Computed values

At the HSE06 level, the point defect $\mathrm{Al_{C}}$ in 4H-SiC (P6$_3$mc) (most favourable atomic arrangement for each defect charge) (remark: the same atoms are lower as another defect; not checked against measurements) shows a hydrostatic strain-induced shift in formation energy for charge state q = 0 at ΔV/V = -1.5% of 400 meV, a hydrostatic strain-induced shift in formation energy for charge state q = 0 at ΔV/V = +1.5% of -393 meV, a formation energy at -2% (001) biaxial strain relative to the unstrained crystal, q = 0 of 822 meV, a formation energy at +2% (001) biaxial strain relative to the unstrained crystal, q = 0 of -851 meV and a formation energy at +1% strain under [100] uniaxial stress relative to the unstrained crystal, charge state 0, energetically most favourable orientation of -223 meV.
At the HSE06 level, the ($\mathrm{N_{O}}$ + $\mathrm{Al_{Ga}}$) complex in InGaZnO$_4$ (P2/m) (ordered cations, ground-state configuration in each charge state) (remark: the pair may not be bound; not checked against measurements) shows an E$_f$(strained) − E$_f$(unstrained) for q = -1 at E$_F$ = E$_{VBM}$, hydrostatic ΔV/V$_0$ = -1.5% of -34 meV, an E$_f$(strained) − E$_f$(unstrained) for q = -1 at E$_F$ = E$_{VBM}$, hydrostatic ΔV/V$_0$ = +1.5% of 29 meV, a strain-induced shift in formation energy under -2% in-plane biaxial strain on (001), q = -1, E$_F$ = E$_{VBM}$ of 39 meV, a strain-induced shift in formation energy under +2% in-plane biaxial strain on (001), q = -1, E$_F$ = E$_{VBM}$ of -38 meV, a change in defect formation energy at -1% strain under uniaxial stress along [100], charge state -1, Fermi level at the VBM of -5 meV and a change in defect formation energy at +1% strain under uniaxial stress along [100], charge state -1, Fermi level at the VBM of 6 meV.
According to HSE06, Au on Zr's site in monoclinic ZrO2 (P21/c) (in its lowest form at each charge) (remark: not checked against measurements) has an E$_f$(strained) − E$_f$(unstrained) for q = +1 at E$_F$ = E$_{VBM}$, hydrostatic ΔV/V$_0$ = -1.5% of 0 meV, an E$_f$(strained) − E$_f$(unstrained) for q = +1 at E$_F$ = E$_{VBM}$, hydrostatic ΔV/V$_0$ = +1.5% of -12 meV, a strain-induced shift in formation energy under -2% in-plane biaxial strain on (001), q = +1, E$_F$ = E$_{VBM}$ of -295 meV, a strain-induced shift in formation energy under +2% in-plane biaxial strain on (001), q = +1, E$_F$ = E$_{VBM}$ of 168 meV, a change in defect formation energy at -1% strain under uniaxial stress along [100], charge state +1, Fermi level at the VBM of -22 meV and a change in defect formation energy at +1% strain under uniaxial stress along [100], charge state +1, Fermi level at the VBM of 21 meV.
According to RPBE, Li on Ni's site in Ni (Fm-3m) (remark: this method missed its lab check) has a formation energy relative to the unstrained crystal at -1.5% hydrostatic volume strain of -1 meV, a formation energy relative to the unstrained crystal at +1.5% hydrostatic volume strain of -4 meV, an E$_f$(ε) − E$_f$(0) for biaxial strain ε = -2% in the (111) plane of -9 meV, an E$_f$(ε) − E$_f$(0) for biaxial strain ε = +2% in the (111) plane of -14 meV, a strain-induced shift in formation energy, uniaxial stress along [100], ε = -1% of -1 meV and a strain-induced shift in formation energy, uniaxial stress along [100], ε = +1% of -1 meV.